First-principles data

When unstrained SiC (phase not stated) is measured, the hole mass is 1 m_e. With r²SCAN, we obtain for 33R-SiC ([0001] axis strained uniaxially by +0.8%) a hole effective mass m_h* harmonically averaged over directions of 0.683 m₀, an elastic strain energy of 1.158 meV atom⁻¹ and a longitudinal stress in uniaxial tension (+) or compression (−) of 4.467 GPa.
With GGA-PBEsol, we obtain for a 2D sheet of ordered Ge0.25Sn0.75O an E_form of -1.21 eV per atom.
Calculations on a 2D sheet of tin selenide SnSe2 with GGA-PBE yield an E_form of -0.31 eV per atom.
With HSE06@PBE, we obtain for Ta2NbAsO10 in Amm2 (+3% (001) biaxial strain, out-of-plane dimension fixed) a calculated minimum direct band gap of 4.367 eV.